Calculated properties

* hydroxylated (0001) slab of hexagonal La2O3 (OH coverage: 10.0 nm⁻²), C atom (in C12H29N3Ta; bonded to 3 H and C; one of 7 alike) of the adsorbed product of the step O-H* + Ta(NtBu)(NEt2)3 → O-Ta(NtBu)(NEt2)2* + HNEt2, coverage 0.83 × 10¹⁴ cm⁻²: r2SCAN ΔSCF on r2SCAN+rVV10 geometries (remark: its lab check passed, but had no case like this; one of several forms of this termination; the surface is metastable, as it has a lower form; the product may have lower forms; a little less sure, as it converged slowly) C 1s core ionization energy (relative to the vacuum level of the surface with no adsorbate, calibrated using one experimental peak) 288.30 eV
* a-GeSe2, reaction Ge-Se + HBr → Ge-Br + H-Se of one molecule with one Ge-Se bond, at the saddle point for breaking one 2.39 Å bond between the attacked Ge (bonded to 4 Se) and the leaving Se (bonded to 2 Ge, bond angle 103°), selected for its low transition state: r2SCAN+rVV10 (remark: a learned potential made the glass; the highest of 3 saddles; a higher saddle may lie on the way) imag. freq. (rest of host fixed) 287 cm-1, distance of the departing selenium atom from the attacked germanium atom 2.51 Å, distance between the attacked Ge and the Br of the molecule 3.28 Å, distance between the Br of the molecule and the transferred H 2.24 Å, Se(leaving)–H(transferred) distance 1.52 Å
* amorphous In-Ga-Zn oxide (In:Ga:Zn = 2:1:2), O atom (bonded to 2 In and 2 Zn; 2.63 Å from the defect) at an O vacancy holding two H (charge 0; as two H on metals; the missing O was bonded to 2 In and 1 Zn; nearest metals Zn at 2.0 Å, In at 2.1 Å, Zn at 2.9 Å, In at 3.1 Å and Zn at 3.4 Å): DFT-r2SCAN (remark: such values missed their lab check; a learned potential made the glass; includes a lasting rearrangement of the glass) NQCC C_Q for ¹⁷O 1.45 MHz, electric field gradient asymmetry parameter 0.56
* the gas-phase addition MoOCl4 + HF → Mo(OH)Cl4F: transition-state theory with Eckart tunneling on ωB97M-V//ωB97X-D3(BJ) (remark: not checked against measurements; may be far slower at low pressure) log10 of the reaction efficiency k/k_coll at 100 °C in the high-pressure limit -19.8, log10 of the reaction efficiency k/k_coll at 200 °C in the high-pressure limit -16.5, log10 of the reaction efficiency k/k_coll at 300 °C in the high-pressure limit -14.4, log10 of the reaction efficiency k/k_coll at 400 °C in the high-pressure limit -12.8
* diffusion of subsurface F toward the Si-terminated IrSi(011) surface, axes b < a < c, weakest-bound atom of a 5.1 F atoms/nm² adlayer (4 per cell), rest left on the surface, from its most stable site within 2.15 Å below the surface to its most stable surface site: RPBE on rescaled rev-vdW-DF2 geometries (remark: not checked against measurements; a host atom moved far off its site; a lower route may have been missed) overall ΔE‡ (no ZPE correction) 1.62 eV
* a single Ni adatom on Ru(0001) under 1.5% of biaxial tension: transition-state theory on PBEsol with r2SCAN+rVV10's prefactor (remark: not checked against measurements) adatom hop rate per path along the easy diffusion direction at 25 °C 1e+07 s⁻¹, adatom hop rate per path along the easy diffusion direction at 100 °C 1.3e+08 s⁻¹, adatom hop rate per path along the easy diffusion direction at 250 °C 2.5e+09 s⁻¹, adatom hop rate per path along the easy diffusion direction at 400 °C 1.3e+10 s⁻¹
* Na-doped wurtzite ZnO with 8.33% cation substitution and compensating O vacancies on 4.17% of O sites, fully relaxed Zn44Na4O46 supercell, one special quasi-random structure: DFT-r2SCAN (remark: not checked against measurements) square of the thickness-mode electromechanical coupling factor kt 8.3 %
* pristine (110) facet of rutile-type SnO2, surface Sn atom (bonded to 5 O, and to O of the adsorbate; 1.5 Å below the adsorbate-free surface's top heavy atom; one of 2 alike) beside reacted HCOOH (split into CHO2 (on Sn) and H (on O)), coverage 0.78 × 10¹⁴ cm⁻²: PBEsol ΔSCF on r2SCAN+rVV10 geometries (remark: its lab check passed, but had no case like this; other products may be lower) tin 3d5/2 core-electron binding energy shift (ΔCEBE) from the same level in the substrate 0.37 eV
* 3C-SiC in F-43m, Al on Si's site next to B on C's site, in its lowest form at each charge: DFT-r2SCAN (remark: the pair may not be bound; not checked against measurements) P_min (q = -2, EF at VBM), lowest principal value of the elastic dipole tensor Pij (P > 0 for expansion) 12.3 eV, intermediate principal double-force moment of the defect (elastic dipole, positive = expansive), charge -2, Fermi level at the top of the valence band 13.2 eV, highest principal component of the elastic dipole tensor, P_max (charge state -2, Fermi level at the valence band maximum, positive for expansion of the host) 13.2 eV
* layer of atomic O on the Pd(111) surface, 10.1 at./nm² of O: BEEF-vdW on rescaled rev-vdW-DF2 geometries (remark: the same calculation in rev-vdW-DF2 missed its lab check on pure metals) mean adsorption energy per O atom, O taken from gaseous H2O minus H2, negative if exothermic 1.72 eV
* zinc blende SiGe in F-43m, No. 216, substitutional Co impurity at the Si site (Co_Si), an ordered alloy, charge -2, spin 3/2, about Td symmetry, nucleus: Co with 4 Ge at 2.36 Å, part of the defect and with the most spin: DFT-HSE06 local spin population from Voronoi analysis 2.461 electrons, net s-electron spin within the atom's projector augmented-wave sphere 0.017 electrons, p-orbital spin population in the atom's PAW sphere 0.091 electrons, Nd↑ − Nd↓ in the atom's PAW sphere 2.196 electrons
* AlN(10-10), with one NH2 on each top Al and one H on each top N, band of the rock of CH3 bonded to C (mixed with the rock of CH2 bonded to C and N; the lower in wavenumber of 2 such; 2 modes per cell) at the reacting site after the step N-H* + Hf(NEtMe)4 → N-Hf(NEtMe)3* + HNEtMe, 0.9 nm² cell: r2SCAN+rVV10 (remark: noisy force constants; the product may have lower forms) position of the band's lowest-lying mode in the harmonic approximation 787 cm-1, harmonic frequency ω of the band's highest-frequency mode 802 cm-1
* CpH adsorbed on Al-terminated D023-ZrAl3(110): optB88-vdW//rev-vdW-DF2 (remark: the same calculation in rev-vdW-DF2 missed its lab check) adsorption energy E_ads (negative = bound) -1.25 eV, formation energy referenced to gas-phase CH4 and H2 4.73 eV
* the reaction MoH2Cp2(g) + 2/3 CH3OH(g) → Mo(s) + 10/3 CH3CCH(g) + 2/3 HCHO(g): r2SCAN+rVV10//rev-vdW-DF2 (remark: this method missed its lab check, putting depositions too far uphill) E_elec(products) − E_elec(reactants) 5.41 eV, Gibbs free energy of reaction at 200 °C and 1 bar partial pressure of each gas 3.02 eV, Gibbs free energy of reaction at 300 °C and 1 bar partial pressure of each gas 2.55 eV, Gibbs free energy of reaction at 400 °C and 1 bar partial pressure of each gas 2.09 eV
* reaction Co(tmeda)* → Co* + tmeda* on Co/Si-terminated CoSi2(110), tmeda: tetramethylethylenediamine: RPBE//rev-vdW-DF2 (remark: the saddle is mainly another motion than the bond's breaking) activation barrier relative to the adsorbed reactant 0.49 eV
* quartz (silicon dioxide) in P3_221, No. 154, Ga–Mg complex (Ga_Si–Mg_Si), lowest-energy configuration for each charge state: DFT-HSE06 (remark: the pair may not be bound; the supercell may bias an open shell's anisotropy; not checked against measurements) formation energy relative to the unstrained crystal at -1.5% hydrostatic volume strain, charge -2, Fermi energy at the valence band edge 76 meV, formation energy relative to the unstrained crystal at +1.5% hydrostatic volume strain, charge -2, Fermi energy at the valence band edge -77 meV, strain-induced shift in formation energy under -2% in-plane biaxial strain on (001), q = -2, EF = E_VBM 230 meV, strain-induced shift in formation energy under +2% in-plane biaxial strain on (001), q = -2, EF = E_VBM -265 meV, strain-induced shift in formation energy for the lowest-energy defect orientation, uniaxial stress along [100], -1% strain, q = -2, EF = E_VBM 24 meV, strain-induced shift in formation energy for the lowest-energy defect orientation, uniaxial stress along [100], +1% strain, q = -2, EF = E_VBM -108 meV